DFT results

RPBE on rescaled r2SCAN geometries gives a nitrogen interstitial in TiB2 (P6/mmm) (1 bar N2 atmosphere, in the absence of compound formation) (remark: not checked against measurements) a log₁₀ ceq (dissolved N atoms per host atom, T = 100 °C) of -70.7, a log₁₀ ceq (dissolved N atoms per host atom, T = 400 °C) of -41.0 and a log₁₀ ceq (dissolved N atoms per host atom, T = 800 °C) of -27.2. rev-vdW-DF2 gives AlH3* + NiCl2* → AlH3Cl* + NiCl* on NiAl(100) (Al termination) (remark: this method missed its lab check) an Ea relative to separately adsorbed reactants of 0.52 eV. r2SCAN+rVV10//rev-vdW-DF2 predicts that SiCl4 adsorbed on Ru/Si-terminated CsCl-type RuSi(110) precovered with 16.5 Ru per nm² (0.97 nm² cell) (remark: the same calculation in rev-vdW-DF2 missed its lab check on clean surfaces; the program warned about an electronic state; it binds differently on the clean surface) has a ΔE_ads relative to the clean surface (positive = weaker adsorption) of -0.59 eV. r2SCAN ΔSCF on r2SCAN+rVV10 geometries gives a surface Ga atom (bonded to 3 N, and to C of the adsorbate; 0.1 Å above the adsorbate-free surface's top heavy atom; one of 2 alike) beside reacted GaMe3 (split into CH3Ga (on Ga and N) and 2 × CH3 (on Ga)) on bare (10-10) face of GaN (θ = 1.01 nm⁻²) (remark: its lab check passed, but had no case like this; other products may be lower) a gallium 2p3/2 core-electron binding energy shift (ΔCEBE) from the same level in the substrate of -0.03 eV, a Ga 2p3/2 CLS in the initial-state approximation, relative to the substrate peak of -0.12 eV and a Ga 2p3/2 final-state shift vs. the substrate line of 0.09 eV. r²SCAN predicts that an O atom (bonded to 4 In; 3.41 Å from the defect) at interstitial H (charge +1; as a hydroxyl; nearest metals Zn at 2.4 Å, In at 2.8 Å, In at 2.8 Å, In at 2.9 Å and In at 3.2 Å) in amorphous In-Zn oxide (In:Zn = 2:1) (remark: not checked against measurements; a learned potential made the glass; without the cell's charged background, about 0.2 eV higher per unit of positive charge; with the core hole its sign may differ) has a ΔEB(O 1s, initial state) with respect to the pristine-film O average of 0.36 eV and an initial-state chemical shift of the O 1s XPS binding energy from the same atom's defect-free value of 0.03 eV. ωB97X-D3(BJ) predicts that the gas-phase protolysis TS, WOF4 + CH3CH(CH3)OH ⟶ WO(CH3CH(CH3)O)F3 + HF (on the S = 0 spin surface) has a W···F separation in the bond undergoing cleavage of 2.22 Å, a Mayer bond order for the W-F bond being cleaved of 0.39, a H···O separation in the bond undergoing cleavage of 1.20 Å, a Mayer bond order for the H-O bond being cleaved of 0.46, a W-O distance (forming bond) of 2.01 Å and a Mayer bond order of the incipient W···O bond of 0.75. r²SCAN predicts that a Ga atom (neighbours O at 1.87, 1.91 and 1.93 Å; H at 1.55 Å; nearest metal In at 3.04 Å; 1.55 Å from the defect) at an O vacancy holding one H (charge -1; as H on metal; the missing O was bonded to 2 In and 1 Ga; nearest metals In at 1.6 Å, In at 2.1 Å, Ga at 2.4 Å, Zn at 3.6 Å and In at 3.9 Å) in amorphous In-Ga-Zn oxide (In:Ga:Zn = 10:1:1) (remark: not checked against measurements; a learned potential made the glass; it may ionize in a larger cell; metals trap two of the electrons, and in HSE06 such forms are almost never as stable as charge +1; without the cell's charged background, about 0.2 eV higher per unit of positive charge; with the core hole its sign may differ) has a ΔEB(Ga 1s, initial state) with respect to the pristine-film Ga average of 0.48 eV and an initial-state chemical shift of the Ga 1s XPS binding energy from the same atom's defect-free value of 0.09 eV. r2SCAN ΔSCF on r2SCAN+rVV10 geometries gives a Ta atom (bonded to 5 Br, and to O of the surface) of intact adsorbed TaBr5 on α-cristobalite SiO2(101) with 4.9 single silanols per nm² (coverage 0.61 per nm²) (remark: not checked against measurements; less sure for a transition metal in a compound) a Ta 4f7/2 binding energy shift relative to Ta bonded to 5 Br in gas-phase TaBr5 of -0.83 eV, an initial-state contribution to the Ta 4f7/2 core-level shift relative to Ta bonded to 5 Br in gas-phase TaBr5 of -0.15 eV and a final-state contribution to the Ta 4f7/2 core-level shift relative to Ta bonded to 5 Br in gas-phase TaBr5 of -0.68 eV. rev-vdW-DF2 gives the reaction SiH3N(CH3)2* → N(CH3)2* + SiH3* on Si-terminated MnP-type RhSi(011) (axes b < a < c) precovered with 10.1 F per nm² (simulation cell of 1.58 nm² in the surface plane) (remark: this method missed its lab check on clean surfaces' barriers; the layer has a lower arrangement that the search missed; the barrier may be far too high, as the path may not begin at the reactant's lowest pose; the surface itself rearranges; counts from the reactant's rearranged layer; the top may be too high, as its layer is in a higher form than the reactant's; may include a further rebuilding of the surface; only an estimate, as no saddle converged; it binds differently on the clean surface; further bonds break past the saddle) a change in transition-state energy from the clean surface, with both energies relative to the gas of 0.42 eV. LAK on r2SCAN geometries predicts that an In atom (bonded to 6 O at 2.07 to 2.33 Å) in amorphous In-Zn mixed oxide with a molar In-to-Zn ratio of 5:1 (non-defective cell, melt-quench realization 4) (remark: such values missed their lab check, which had only other elements; a learned potential made the glass) has an indium-115 quadrupolar coupling C_Q of -176 MHz. DD-PBE0 on r2SCAN geometries predicts that Ge interstitial in a-Si4O5N2 (defect charge +1, EF at mid-gap, mean over cells (lowest-energy site in each)) (remark: not checked against measurements; a learned potential made the glass; charge or spin leaves the guest in some cells) has a formation energy with μ_Ge set to the energy of an isolated Ge atom of -1.86 eV. TASK gives an O vacancy with added N near the interface of HfO2/SiO2 on Si0.75Ge0.25(001) strained to Si (in amorphous SiO2, 0.1 Å from interface 1, where SiO2 meets the top (001) surface of Si0.75Ge0.25) (remark: one site in one model; one charge is only metastable; the same calculation in HSE06 missed its lab check) an E(+1/0) − EV, with EV of Si0.75Ge0.25 of -0.97 eV. TASK on r2SCAN+rVV10 geometries predicts that Sb-doped 2H-MoTe2 (P63/mmc) with 1% of Te sites substituted (2.6×10²⁰ cm⁻³) (layered bulk crystal, periodic neutral dopants, pristine r2SCAN+rVV10 cell, no SOC) (remark: not checked against measurements; the sampled k-points may miss some valleys) has a hole Fermi energy measured down from the top of the valence band of 0.068 eV and an E_CBM − EF of 1.127 eV. LDA on r2SCAN+rVV10 geometries gives free-standing wz-AlN(0001) (bulk space group P6_3mc, thickness of 7 cation layers) (2×2 supercell, 3 × (OH⁻ on the +P face, H⁺ on the −P face), 1 Sc_Al per 33 Å² cell in the outermost +P cation layer) (remark: not checked against measurements; includes a lasting rearrangement of the host; sensitive to the arrangement of H) a Δ[E_vac(+P face) − E_vac(−P face)] on doping of 0.07 eV. r²SCAN gives polar o-Hf0.5Zr0.5O2 with 3.12% of the cations replaced by Be and 1.56% of the O sites left vacant as compensation ((001) film, 0% biaxial strain, one Zr16Hf15BeO63 SQS, lowest-barrier unconstrained switching path found, 32 f.u.) (remark: not checked against measurements) a barrier height for polarization switching of 28.5 meV per formula unit. TASK gives a missing O atom near the interface of noncrystalline SiO2 with the β-Ga2O3(-201) surface (3.7 Å into β-Ga2O3 from interface 1, site bonded to 3 Ga) (remark: one site in one model; a nearby site is lower; a lower state of another sort isn't counted; not converged with the cell's size; the same calculation in HSE06 missed its lab check) an effective correlation energy U for defect charge q = +1 of -0.80 eV. GGA-PBEsol predicts that tungsten atoms randomly occupying copper lattice sites in Cu (Fm-3m) (5.8 defects per 100 lattice sites) has a root-mean-square displacement of atoms from their ideal lattice positions of 0.05 Å and a max. principal strain vs. ideal crystal of equal volume, any cell, ±2 % points of 0.3 %. rev-vdW-DF2//r2SCAN+rVV10 gives the reaction Ni* + Hhfac(g) → Ni(hfac)(g) + 0.5 H2(g) at the added Ni atom (originally bonded to 3 Ni) on Ni(111) with an adatom (1.30 nm² cell) (remark: not checked against measurements) an overall ΔE per removed atom of 1.18 eV. rev-vdW-DF2 gives Ru(Me-amd)2(CO)2 adsorbed on Ru(0001) precovered with 1.3 Me-amd per nm² (1.59 nm² cell, Me-amd: N,N'-dimethylacetamidinate) (remark: this method missed its lab check on clean surfaces; the search may have missed a lower arrangement of the layer) an adsorption energy E_ads (negative = bound) of -4.25 eV and a ΔE_ads relative to the clean surface (positive = weaker adsorption) of 0.47 eV. LAK ΔSCF on r2SCAN geometries predicts that an O atom (neighbours Ga at 1.93 Å (which has 3 O), Ga at 1.93 Å (4 O), Zn at 1.96 Å (4 O), In at 2.53 Å (6 O); 2.78 Å from the defect) at an O vacancy holding one H (charge +1; as H on metal; the missing O was bonded to 1 In, 2 Ga and 1 Zn; nearest metals Ga at 1.8 Å, In at 2.3 Å, Ga at 2.8 Å, Zn at 2.9 Å and Zn at 3.2 Å) in a-InGaZnO (In:Ga:Zn = 1:4:1) (remark: not checked against measurements; a learned potential made the glass; without the cell's charged background, about 0.2 eV higher per unit of positive charge) has a ΔBE(O 1s) relative to the O mean in the defect-free film of 0.82 eV. HSE06 ΔSCF on r2SCAN+rVV10 geometries gives an N atom (bonded to 2 C and Si; accepting an H bond from O) of intact adsorbed SiH2(NEt2)2 on hydroxylated m-ZrO2(-111) slab with 4.5 bridge-bonded OH per nm² of surface (θ = 0.75 nm⁻²) (remark: its lab check passed, but had no case like this; a bond of the surface opens) an EB(N 1s) (adsorbate-free surface E_vac = 0, calibrated to one experimental line) of 402.90 eV. r2SCAN+rVV10 gives polar orthorhombic (Pca21) HfO2 with Y on 12.5% of the cation sites and compensating vacancies on 3.12% of the O sites ((001) film at -2% biaxial strain, one quasi-random Hf28Y4O62 cell, uniform polarization reversal with oxygen crossing the cation planes, through Pbcm) an average relative displacement of anions and cations on polarization reversal of 0.767 Å and a Z* of an anion averaged over its travel of -1.97 e. r2SCAN-D4/SMD//B3LYP-D4 with no outer waters gives the aqueous conversion of [WF3(OH)(H2O)2] (octahedral, triplet) to [WF3(OH)(H2O)2] (octahedral, singlet) (remark: not checked against measurements) a Gibbs energy change under standard-state conditions at 25 °C of 77.7 kJ mol⁻¹. r2SCAN+rVV10 predicts that the SrO-terminated (001) surface of tetragonal SrTiO3, bare before adsorbing 14.9 HCl per nm² (lateral cell area of 1.21 nm²) (remark: a lower structure may exist; a rebuilt layer, which a real surface needn't reach) has a broken back-bond count per simulation cell of 46. harmonic transition-state theory on r2SCAN+rVV10//rev-vdW-DF2 gives the reaction Al(C2H5)3* → Al(C2H5)2* + C2H5* on the Al/Rh termination of RhAl(110) precovered by Cl at 5.9 per nm² (simulation cell of 1.01 nm² in the surface plane) (remark: the same calculation in rev-vdW-DF2 missed its lab check on clean surfaces' barriers; the layer rearranges into a higher form than its reference, and a lower one may exist; it may split as it lands; the saddle has no imaginary mode on a rigid slab; may be too fast, as any rise to the separated fragments isn't counted) a log₁₀ of the forward rate constant kf (s⁻¹) at 200 °C of 7.6, a log₁₀ of the forward rate constant kf (s⁻¹) at 300 °C of 8.5 and a log₁₀ of the forward rate constant kf (s⁻¹) at 400 °C of 9.1. r2SCAN+rVV10//rev-vdW-DF2 gives SiH3CH3 adsorbed on Si-terminated NbSi2(10-12) precovered with 6.5 Br per nm² (simulation cell of 1.53 nm² in the surface plane) (remark: the same calculation in rev-vdW-DF2 missed its lab check on clean surfaces; the surface itself rearranges; an adsorbed state may be short-lived) an adsorption energy E_ads (negative = bound) of -0.29 eV. DFT-LDA gives perovskite SrZrO3 with 4 Zr replaced by Hf in a supercell of 8 formula units (one special quasirandom structure relaxed to zero stress, space group P-1, pseudocubic a ≤ b ≤ c) (remark: not checked against measurements) a unit-cell edge length a of 4.038 Å, a unit-cell dimension b of 4.050 Å, a unit-cell dimension c of 4.050 Å, a volume per f.u. of 66.23 Å3, an average cation–anion–cation bond angle between linked octahedra of 154.8 degrees and a maximum deviation from 90° of the angles between lattice vectors of 0.5 degrees. r²SCAN gives near-interface In_Hf in an a-HfO2/a-InGaZn4O7 stack (1.1 Å from interface 2 in a-HfO2, coordinated by 6 O) (remark: one site in one model; a metastable level in HSE06; not converged with the cell's size; the same calculation in HSE06 missed its lab check) a Fermi level above the amorphous InGaZn4O7 VBM at which charge states 0 and -1 have equal formation energy of 0.47 eV. r²SCAN gives an In atom (neighbours O at 2.09, 2.14, 2.17, 2.20 and 2.36 Å; H at 1.95 Å; nearest metal Ga at 3.06 Å; 1.95 Å from the defect) at an O vacancy holding one H (charge +1; as H on metal; the missing O was bonded to 4 In; nearest metals In at 2.2 Å, In at 2.2 Å, In at 2.5 Å, In at 2.6 Å and Ga at 3.6 Å) in amorphous In-Ga mixed oxide with a molar In-to-Ga ratio of 2:1 (remark: such values missed their lab check, which had only other elements; a learned potential made the glass) an indium-115 quadrupolar coupling C_Q of 88 MHz and a ηQ of 0.48. DFT-LDA predicts that 2L MoSi2N4 (parallel, AbBcBbA BcCaCcB) (under 1 GPa of vertical compressive stress, atomic planes lettered upward, capitals mark anions) (remark: not checked against measurements) has a vacuum-aligned VBM (upper-side vacuum) of -5.342 eV and a conduction band edge with respect to the vacuum level above the slab of -3.805 eV. HSE06 ΔSCF on r2SCAN+rVV10 geometries gives a C atom (in C4H10O2Sb; bonded to 3 H and C; one of 2 alike) of the adsorbed product of the step Si-H* + Sb(OEt)3 → Si-Sb(OEt)2* + EtOH on H-covered Si(100)-p(2×1) with all dimers doubly occupied (one H per dimer Si) (θ = 0.85 nm⁻²) (remark: its lab check passed, but had no case like this; the product may have lower forms; less sure, as electrons probably drifted into a level that the hole pulls down) an EB(C 1s) (adsorbate-free surface E_vac = 0, calibrated to one experimental line) of 289.39 eV. PBE0-D3(BJ)//ωB97X-D3(BJ) gives the gas-phase dissociative ionization e⁻ + W(CO)5(SMe2) → W(CO)5⁺ + Me2S + 2 e⁻ (remark: not checked against measurements) a 0 K thermochemical threshold energy of 10.01 eV.